With LC-ωPBE-D3(BJ)/SMD//B3LYP-D4, we obtain for the wet-etch step in which HF and H3O⁺ in water jointly break the Ti-O bond of the TiO2 cluster model Ti(OH)F2-OTi(OH)3 (3 extra explicit H2O, [preassociated etchant] = 1 M, via initial coordination of the entering group to the metal) (remark: this method missed its lab check; includes the metal's uptake of water; the metal may hold too few waters; forms with a further bridge, which can be much lower, were left out) a ΔG(separated reactants → reactant complex) at 25 °C of -40.3 kJ/mol, an activation free energy ΔG‡ from the isolated reactants to TS1 at 25 °C (H transfer with formation of the Ti-F bond) of -15.5 kJ/mol, a Gibbs free energy of the first intermediate (bond intact, new non-water ligand on the metal) relative to the separated reactants at 25 °C of -76.3 kJ/mol, a ΔG‡ of TS2 (2 H transfers) measured from the separated reactants at 25 °C of -34.0 kJ/mol, a ΔG of the second intermediate vs. separated reactants (bond intact, new ligand other than H2O on the metal, 25 °C) of -64.3 kJ/mol and a Gibbs energy ΔG of the Ti–O bond-breaking transition state TS3 at 25 °C referenced to infinitely separated reactants of -21.3 kJ/mol. With LC-ωPBE-D3(BJ)/SMD//B3LYP-D4, we obtain for the aqueous cleavage of the Si-C bond of SiF3-CH=CH2 (a cluster model of a low-k film, as made or after a plasma) by F⁻ (3 further explicit waters, etchant at 1 mol/L, associative path) (remark: this method missed its lab check) a ΔG(separated reactants → reactant complex) at 25 °C of 34.3 kJ/mol, a relative Gibbs energy of intermediate 1 (adduct, 25 °C, separated reactants = 0) of -7.3 kJ/mol, a ΔG‡(TS2) with respect to the separated reactants for Si–O bond formation at 25 °C of 16.6 kJ/mol, a free energy of intermediate 2 (an adduct) with respect to the isolated reactants at 25 °C of 11.2 kJ/mol, a ΔG of TS3 relative to separated reactants (Si–C bond breaking, H transfer, 25 °C) of 104.4 kJ/mol and a ΔG of the product complex vs. separated reactants (25 °C) of -102.1 kJ/mol. With LC-ωPBE-D3(BJ)/SMD//B3LYP-D4, we obtain for hydrolysis of the Si-N bond of SiF2-NH in ring SiF2NH(SiH2NH)3, a cluster model of silicon nitride, in water (associative mechanism, in pure water, 3 extra water molecules treated explicitly) (remark: this method missed its lab check) a ΔG(separated reactants → reactant complex) at 25 °C of 25.8 kJ/mol, a free energy of the Si–O bond-forming transition state TS1 relative to the isolated reactants at 25 °C of 40.4 kJ/mol, a relative Gibbs energy of intermediate 1 (adduct, 25 °C, separated reactants = 0) of 21.4 kJ/mol, a Gibbs free energy change from the isolated reactants to the second transition state (hydrogen transfer) at 25 °C of 33.4 kJ/mol, a free energy of intermediate 2 (an adduct) with respect to the isolated reactants at 25 °C of 15.5 kJ/mol and a G_rel of the 3rd TS (H transfer, T = 25 °C, zero at separated reactants) of 25.3 kJ/mol. With ωB97M-V/SMD//B3LYP-D4, we obtain for F⁻-induced Ge–O bond scission in the GeO2 model cluster Ge(OH)3-OGe(OH)3 in water (microsolvated by 6 extra waters, 1 mol/L etchant, associative route) (remark: this method missed its lab check) a ΔG(separated reactants → reactant complex) at 25 °C of -6.6 kJ/mol, a free energy of the Ge–F bond-forming transition state TS1 relative to the isolated reactants at 25 °C of 7.3 kJ/mol, a free energy ΔG of the reaction intermediate referenced to infinitely separated reactants (adduct, 25 °C) of -21.6 kJ/mol, a ΔG‡(TS2) with respect to the separated reactants for Ge–O bond scission at 25 °C of 35.8 kJ/mol and a ΔG of the product complex vs. separated reactants (25 °C) of -4.5 kJ/mol. With ωB97M-V/SMD//B3LYP-D4, we obtain for the attack of aqueous HF2⁻, accompanied by NH4⁺, that breaks the Ge–Ge bond of the Ge cluster model GeH(GeH3)(OH)-GeH3 (adduct-free direct pathway, 1 M etchant as a preformed complex, 3 added explicit waters) (remark: this method missed its lab check) a ΔG(separated reactants → reactant complex) at 25 °C of 23.5 kJ/mol, a free energy of the activated complex relative to the isolated reactants, Ge-F bond forming as the Ge-Ge bond breaks with H transfer, 25 °C of 137.0 kJ/mol and a ΔG of the product complex vs. separated reactants (25 °C) of 1.5 kJ/mol. Calculations on NH3-assisted hydrolysis of the Si–N bond in the silicon nitride cluster model Si(NHSiH3)(OH)2-NHSiH3 in aqueous solution (microsolvated by 3 extra waters, 1 mol/L etchant, associative route) with ωB97M-V/SMD//B3LYP-D4 (remark: this method missed its lab check) yield a ΔG(separated reactants → reactant complex) at 25 °C of 21.5 kJ/mol, an activation free energy ΔG‡ from the isolated reactants to TS1 at 25 °C (H transfer with formation of the Si-O bond) of 54.8 kJ/mol, a relative Gibbs energy of intermediate 1 (adduct, 25 °C, separated reactants = 0) of 53.4 kJ/mol, a Gibbs free energy change from the isolated reactants to the second transition state (hydrogen transfer) at 25 °C of 68.5 kJ/mol, a free energy of intermediate 2 (an adduct) with respect to the isolated reactants at 25 °C of 32.8 kJ/mol and a ΔG of the product complex vs. separated reactants (25 °C) of -9.5 kJ/mol. Calculations on aqueous Mo-O scission with H2O2 as the etching species (no O-O cleavage, MoO2(OH)-OMoO2OH cluster for MoO3) (3 additional explicit H₂O, etchant at 1 mol L⁻¹, path starting with binding of the new group at the metal center) with r²SCAN-D4/SMD//B3LYP-D4 (remark: this method missed its lab check; includes the metal's uptake of water; the metal may hold too few waters; forms with a further bridge, which can be much lower, were left out) yield a ΔG(separated reactants → reactant complex) at 25 °C of -10.8 kJ/mol, a free energy of the Mo–O bond-forming transition state TS1 relative to the isolated reactants at 25 °C of 3.0 kJ/mol, a Gibbs free energy of the first intermediate (bond intact, new non-water ligand on the metal) relative to the separated reactants at 25 °C of -10.3 kJ/mol, a ΔG of the second intermediate vs. separated reactants (bond intact, new ligand other than H2O on the metal, 25 °C) of -44.6 kJ/mol and a G_rel of the 3rd TS (H transfer, T = 25 °C, zero at separated reactants) of -5.2 kJ/mol. Calculations on hydrolytic cleavage of the silicon–oxygen bond of the SiO2 model compound Si(OSiH3)(OH)2-OSiH3 by H2O in an aqueous medium (associative mechanism, in pure water, 4 extra water molecules treated explicitly) with r²SCAN-D4/SMD//B3LYP-D4 (remark: this method missed its lab check) yield a ΔG(separated reactants → reactant complex) at 25 °C of 4.8 kJ/mol, a free energy of the Si–O bond-forming transition state TS1 relative to the isolated reactants at 25 °C of 55.4 kJ/mol, a relative Gibbs energy of intermediate 1 (adduct, 25 °C, separated reactants = 0) of 49.5 kJ/mol, a ΔG‡ of TS2 (2 H transfers) measured from the separated reactants at 25 °C of 63.2 kJ/mol, a free energy of intermediate 2 (an adduct) with respect to the isolated reactants at 25 °C of 65.1 kJ/mol and a G(INT3, adduct) − G(separated reactants) at 25 °C of 66.0 kJ/mol. Calculations on the attack of aqueous NH2O⁻ that breaks the Si–Si bond of the Si cluster model SiH3-SiH3 (microsolvated by 3 extra waters, 1 mol/L etchant, associative route) with PBE0-D3(BJ)/SMD//B3LYP-D4 (remark: this method missed its lab check) yield a ΔG(separated reactants → reactant complex) at 25 °C of 23.2 kJ/mol, a relative Gibbs energy of intermediate 1 (adduct, 25 °C, separated reactants = 0) of 11.6 kJ/mol, a relative Gibbs energy ΔG of INT2 (bond cleaved, incoming group bound to the central atom, 25 °C, separated reactants as zero) of 52.4 kJ/mol, a G_rel of the 3rd TS (H transfer, T = 25 °C, zero at separated reactants) of 48.6 kJ/mol and a ΔG of the product complex vs. separated reactants (25 °C) of -55.4 kJ/mol. Calculations on the reaction of H3O⁺(aq) with the SiGe model cluster Ge(SiH3)3-OH that hydrolyzes the Ge–O bond (microsolvated by 3 extra waters, 1 mol/L etchant, associative route) with ωB97M-V/SMD//B3LYP-D4 (remark: this method missed its lab check) yield a ΔG(separated reactants → reactant complex) at 25 °C of 21.2 kJ/mol, an activation free energy ΔG‡ from the isolated reactants to TS1 at 25 °C (H transfer with formation of the Ge-O bond) of 35.1 kJ/mol, a Gibbs free energy ΔG at 25 °C of the second transition state, in which the Ge–O bond breaks and H is transferred, referenced to infinitely separated reactants of 31.4 kJ/mol and a ΔG of the product complex vs. separated reactants (25 °C) of 19.6 kJ/mol. With r²SCAN-D4/SMD//B3LYP-D4, we obtain for the cleavage of the Si–Si bond in the Si cluster model SiF3-SiH2SiH3 by aqueous OH⁻ (microsolvated by 3 extra waters, 1 mol/L etchant, associative route) (remark: this method missed its lab check) a ΔG(separated reactants → reactant complex) at 25 °C of 33.4 kJ/mol, a relative Gibbs energy of intermediate 1 (adduct, 25 °C, separated reactants = 0) of 5.1 kJ/mol, a free energy of intermediate 2 (an adduct) with respect to the isolated reactants at 25 °C of -69.9 kJ/mol, a ΔG_rel(TS3) vs. separated reactants, Si-Si dissociation, 25 °C of -10.5 kJ/mol, a ΔG(INT3) vs. separated reactants (bond broken, new group on the center, 25 °C) of -30.0 kJ/mol and a Gibbs free energy of the fourth transition state (2 H transfers) relative to the separated reactants at 25 °C of -29.1 kJ/mol. Calculations on the aqueous cleavage of the Ge-Si bond of Ge(OH)-Si at a corner of a ten-atom cage cut from silicon and capped with H, as on a (111) face, with Si elsewhere (a cluster model of SiGe) by HF (3 further explicit waters, etchant at 1 mol/L, direct path with no adduct) with ωB97M-V/C-PCM//B3LYP-D4 (remark: this method missed its lab check) yield a ΔG(separated reactants → reactant complex) at 25 °C of 17.1 kJ/mol, a Gibbs energy at 25 °C of the activated complex (formation of Ge–F, rupture of Ge–Si, 4 hydrogen transfers) taking the separated reactants as zero of 160.2 kJ/mol and a ΔG of the product complex vs. separated reactants (25 °C) of 13.0 kJ/mol. With r²SCAN-D4/SMD//B3LYP-D4, we obtain for the aqueous-phase F⁻ attack that cleaves the Si–N bond of the SiN_x model cluster Si(OH)3-NHSi(NH2)3 (microsolvated by 3 extra waters, 1 mol/L etchant, associative route) (remark: this method missed its lab check) a ΔG(separated reactants → reactant complex) at 25 °C of 7.0 kJ/mol, a free energy of the Si–F bond-forming transition state TS1 relative to the isolated reactants at 25 °C of 42.1 kJ/mol, a relative Gibbs energy of intermediate 1 (adduct, 25 °C, separated reactants = 0) of 33.2 kJ/mol, a ΔG‡ of TS2 (2 H transfers) measured from the separated reactants at 25 °C of 59.9 kJ/mol, a free energy of intermediate 2 (an adduct) with respect to the isolated reactants at 25 °C of 39.3 kJ/mol and a Gibbs energy ΔG of the Si–N bond-breaking transition state TS3 at 25 °C referenced to infinitely separated reactants of 48.1 kJ/mol. Calculations on the aqueous cleavage of the Si-O bond of Si(OH)2-O in the ring Si(OH)2O(SiH2O)2 (a cluster model of strained SiO2) by water (helped by NH3) (3 further explicit waters, etchant at 1 mol/L, associative path) with LC-ωPBE-D3(BJ)/SMD//B3LYP-D4 (remark: this method missed its lab check) yield a ΔG(separated reactants → reactant complex) at 25 °C of 19.0 kJ/mol, an activation free energy ΔG‡ from the isolated reactants to TS1 at 25 °C (H transfer with formation of the Si-O bond) of 49.7 kJ/mol, a free energy ΔG of the reaction intermediate referenced to infinitely separated reactants (adduct, 25 °C) of 29.6 kJ/mol, a ΔG‡(TS2) with respect to the separated reactants for Si–O bond scission at 25 °C of 50.3 kJ/mol and a ΔG of the product complex vs. separated reactants (25 °C) of 7.6 kJ/mol. Calculations on NH2O⁻ attack on the germanium model cluster GeH2(GeH3)-H in water with cleavage of the Ge–H bond (microsolvated by 3 extra waters, 1 mol/L etchant, associative route) with ωB97M-V/C-PCM//B3LYP-D4 (remark: this method missed its lab check) yield a ΔG(separated reactants → reactant complex) at 25 °C of 35.9 kJ/mol, an activation free energy ΔG‡ from the isolated reactants to TS1 at 25 °C (H transfer with formation of the Ge-O bond) of 81.3 kJ/mol, a relative Gibbs energy of intermediate 1 (adduct, 25 °C, separated reactants = 0) of 77.7 kJ/mol, a relative Gibbs energy ΔG of INT2 (bond cleaved, incoming group bound to the central atom, 25 °C, separated reactants as zero) of 111.4 kJ/mol, a G_rel of the 3rd TS (H transfer, T = 25 °C, zero at separated reactants) of 123.0 kJ/mol and a ΔG of the product complex vs. separated reactants (25 °C) of 18.1 kJ/mol. Calculations on the aqueous cleavage of the Si-N bond of SiCl(OH)2-NHSiH3 (a cluster model of nitride with leftover Cl) by HF with HCl (associative route in 1 M pre-associated etchant with 3 extra explicit solvent waters) with r²SCAN-D4/SMD//B3LYP-D4 (remark: this method missed its lab check) yield a ΔG(separated reactants → reactant complex) at 25 °C of 16.9 kJ/mol, a free energy of the Si–F bond-forming transition state TS1 relative to the isolated reactants at 25 °C of 41.7 kJ/mol, a free energy ΔG of the reaction intermediate referenced to infinitely separated reactants (adduct, 25 °C) of -24.7 kJ/mol, a ΔG‡(TS2) with respect to the separated reactants for Si–N bond scission at 25 °C of -2.4 kJ/mol and a ΔG of the product complex vs. separated reactants (25 °C) of -66.0 kJ/mol.